Computed values

With HSE06@PBE, we obtain for ordered Mg₀.₅Zn₀.₅Se (R3m) (+1.5% axial strain along [11-20] at fixed cross-section) a calculated smallest direct gap of 2.538 eV.
Calculations on FeLi₂F₅ (C2/c) with PBE+U yield a largest local magnetic moment (spin contribution) of 4.420 Bohr magnetons.
Calculations on HfSi₃C₂Ge₂ (Cm) with MACE-MPA-0 (machine-learned potential) yield a lowest zone-center optical phonon frequency (negative if imaginary) of 65.55 1/cm.
Calculations on ordered Ge₀.₂₅Si₀.₇₅ (P3m1) ((10-10) biaxial strain, ε = -2%) with GFN1-xTB (tight binding) (remark: doubtful: the gap is so narrow that the bands may be crossed or inverted) yield a calculated smallest direct gap of 0.526 eV.
Calculations on zinc-blende Si₀.₅Ge₀.₅ (F-43m) with PBE yield a crystal density of 3.817 g/cm³, an average nearest-neighbour interatomic distance of 2.423 angstrom, an a-axis lattice constant of 5.596 angstrom and a shortest distance between silicon and a neighbouring atom of 2.423 angstrom.
With PBE+D3(BJ), we obtain for 2H-WSe2 (P63/mmc) (+3% biaxial strain in the (0001) plane) a lattice strain Δd/d_0 of the (0001) planes of -1.099 %.
With r²SCAN+rVV10, we obtain for PtHfS₄ (P2/m) a calculated VBM–CBM gap of 0.96 eV.
With HSE06, we obtain for W₃TiO₈ (P2/m) a calculated VBM–CBM gap of 0.00 eV.
Calculations on TiNb₂HfO₈ (Pm) (-1.2% uniaxial strain parallel to [100]) with r2SCAN yield a DOS near E_F (about ±0.4 eV) of 0.442 states/eV per atom, an E(ε) − E(0) of 0.802 meV/atom and an applied uniaxial stress (σ > 0 for tension) of -1.596 GPa.
Calculations on SnTiTe₄ (P3m1) with LDA+SOC (remark: doubtful: it includes the strain energy of another functional's geometry) yield a ΔH_f of -0.30 eV/atom.
Calculations on Al2Nb (P6/mmm) (on the lattice of Al2Mo) with PBEsol yield a calculated VBM–CBM gap of 0.00 eV.
With rev-vdW-DF2, we obtain for Ta₃Si₄C₅Ge₂ (Cm) (remark: doubtful: it includes the strain energy of another functional's geometry) a ΔH_f of 0.17 eV/atom.
With r2SCAN, we obtain for Al3B5As8 (Cm) (+2% biaxial strain in the (010) plane) an atomic volume of 17.9 A^3/atom.
With Tersoff (force field), we obtain for Si₃C (R3m) an atomic volume of 14.4 A^3/atom.
With PBEsol, we obtain for wurtzite BN (+3% axial strain along [11-20] at fixed cross-section) an average nearest-neighbour interatomic distance of 1.564 angstrom, a minimum first-shell coordination distance d_min of B of 1.564 angstrom and a longest center-to-vertex distance in the B coordination polyhedron of 1.589 angstrom.
Calculations on AuSbO2 (P4mm) with SevenNet-l3i5 (machine-learned potential) yield a lowest zone-center optical phonon frequency (negative if imaginary) of 32.45 1/cm.
Calculations on Ti₂ZrHfBa₄O₁₂ (I4/mmm) (+1% (001) biaxial strain, out-of-plane dimension fixed) with PBEsol yield an average nearest-neighbour interatomic distance of 2.192 angstrom, a minimum first-shell coordination distance d_min of Zr of 2.059 angstrom and a longest center-to-vertex distance in the Zr coordination polyhedron of 2.120 angstrom.
With PET-OMat-S (machine-learned potential), we obtain for Ga₆N₅P (P3m1) an elastic constant C44 of 73.75 GPa, a Hill-averaged Poisson ratio of 0.248, a hardness (Vickers, empirical estimate) of 12.37 GPa, a longitudinal acoustic velocity (polycrystalline average) of 6.649 km/s, a S-wave velocity of the polycrystalline material of 3.851 km/s and a Debye temperature from elastic constants of 541.0 K.
Calculations on Ni₃CoSi₈ (Cmmm) (-0.8% uniaxial strain parallel to [010]) with r2SCAN yield a DOS near E_F (about ±0.4 eV) of 0.154 states/eV per atom, an E(ε) − E(0) of 0.398 meV/atom and an applied uniaxial stress (σ > 0 for tension) of -1.164 GPa.
Calculations on Nb2S5 (I4/mmm) with RPBE yield a DOS near E_F (about ±0.2 eV) of 0.431 states/eV per atom.
With PBEsol, we obtain for In₄SbBi₃ (Amm2) (+1.6% axial strain along [010] at fixed cross-section) a DOS near E_F (about ±0.2 eV) of 0.307 states/eV per atom, an E(ε) − E(0) of 1.521 meV/atom and an applied uniaxial stress (σ > 0 for tension) of 1.020 GPa.
Calculations on KLiNb2O6 (C2) (+2.4% biaxial strain in the (001) plane, other dimensions held) with rSCAN yield a calculated smallest direct gap of 3.661 eV.
Calculations on ordered MgSe₀.₂₅Te₀.₇₅ (P3m1) ((0001) biaxial strain, ε = -1.5%) with LDA yield a lowest zone-center optical phonon frequency (negative if imaginary) of 27.59 1/cm and a mean high-frequency relative permittivity of 5.491.
Calculations on Sr2HfTiO6 (Pmm2) with SevenNet-l3i5 (machine-learned potential) yield a ΔH_f of -3.25 eV/atom.
Calculations on Ge6SeTe5 (Cm) (-1% biaxial strain in the (001) plane) with SCAN yield a calculated smallest direct gap of 0.515 eV.
With PBE, we obtain for ScBN₂ (Pna2₁) a harmonic average of the effective mass of holes over crystal directions of 1.058 mₑ.
Calculations on a sheet of TaMoSeTe3 with LDA+SOC yield a calculated VBM–CBM gap of 0.00 eV.
Calculations on ordered InSe₀.₅S₀.₅ (R3m) with SevenNet-l3i5+D3(BJ) (machine-learned potential) yield a G_H of 12.06 GPa, an aggregate Young's modulus Y (VRH) of 32.08 GPa, an elastic constant C11 of 68.24 GPa, an elastic constant C12 of 34.86 GPa, an elastic constant C13 of 13.48 GPa and an elastic constant C33 of 41.35 GPa.
With PBE, we obtain for CrWO₆ (P4/mmm) a lowest zone-center optical phonon frequency (negative if imaginary) of -563.4 1/cm.
With r2SCAN, we obtain for CrWGe₂Si₂ (Amm2) an atomic volume of 13.5 A^3/atom.
With PET-OMat-S (machine-learned potential), we obtain for TaZrLi (P6₃/mmc) a G_H of 37.33 GPa, an aggregate Young's modulus Y (VRH) of 98.62 GPa, an elastic constant C11 of 132.5 GPa, an elastic constant C12 of 77.77 GPa, an elastic constant C13 of 48.20 GPa and an elastic constant C33 of 220.7 GPa.
Calculations on Mg2ZnO3 (P-3m1) (-3% uniaxial strain along [0001], other dimensions held) with PBEsol (remark: without LO-TO splitting) yield a highest phonon wavenumber at q = 0 (without LO–TO splitting) of 633 1/cm.